First-principles data

Calculations on gaseous GaBr3(py)⁺ (doublet, cation of: tribromo(pyridine)gallium) with ωB97X-D3(BJ) yield a maximum Br-Ga-N angle of 113 deg.